First-principles data

[HSE06] monoclinic AgSbSe3 in C2/m: calculated E_gap = 0.00 eV
[DD-PBE0] Ca2WO5 in C2: calculated E_gap = 5.88 eV
[r²SCAN] tetragonal HfY4C5 in I4/m: calculated E_gap = 0.00 eV
[PBEsol+DMFT] monoclinic NbK2Cl2Br4 in C2/m, (110) slab, 11.7 Å thin film: calculated E_gap = 0.00 eV
[r²SCAN] ZnPt5Sc2, thin film exposing the (100) face, slab thickness of about 8 Å, indexed in the ordered cell, Pt atoms nearest the surface replaced with Pd: calculated E_gap = 0.00 eV
[HSE06] monoclinic CaBa2GeTe4 in P2/m: calculated E_gap = 2.26 eV
[LDA] rhombohedral TaS2H in R3m, nanosheet, 2-layer: calculated E_gap = 2.12 eV
[HISS] orthorhombic Ni6Pt5V in Immm, (001) slab, 16.9 Å thin film: calculated E_gap = 0.00 eV
[HISS] CsMnBiCl6 in P312, (11-20) surface, 13.7 Å film: calculated E_gap = 4.78 eV
[HSEsol] Mg8PdAu2 in Immm, (001) surface, 12.5 Å film: calculated E_gap = 0.00 eV
[HSE06] rhombohedral MnNaCl3 in R-3, (10-11) slab, 5.4 Å thin film: calculated E_gap = 4.85 eV
[HSE06] rhombohedral AlPt2Ba2 in R-3m, (10-10) slab, 3.8 Å thin film: calculated E_gap = 0.00 eV